Computed values

BaSi2 [P6/mmm], (11-20) slab, d_slab = 6.1 Å by GGA-PBE → density of states within about 0.2 eV of the Fermi level 0.459 states/eV per atom
NaLaZn2Cd2P4 [Pm] by GGA-PBEsol → density 5.110 g/cm³, mean distance to the nearest neighbour 2.579 Å, lattice constant a 7.020 Å, lattice constant b 4.157 Å, lattice constant c 7.141 Å, β of the conventional cell 90.49 °